{"compound": "the reaction RuCp2* → Ru(Cp)* + (Cp)* on Al/Ru-terminated RuAl(110)", "method": "RPBE//rev-vdW-DF2", "remark": "this method puts whole depositions too far uphill", "reaction energy with each species adsorbed separately [eV]": -1.23}